DFT results

Calculations on Sc on the Y site in rhombohedral YOF (space group R-3m) with HSE06 (remark: this charge state isn't settled) yield a distance from the Sc atom to its nearest neighbour, O (charge -1) of 2.11 Å, a displacement of the Sc atom from the lattice site (charge -1) of 0.28 Å, a distance from the Sc atom to its nearest neighbour, O (charge -2) of 2.02 Å, a displacement of the Sc atom from the lattice site (charge -2) of 0.17 Å, a distance from the Sc atom to its nearest neighbour, O (charge -3) of 2.03 Å and a displacement of the Sc atom from the lattice site (charge -3) of 0.17 Å.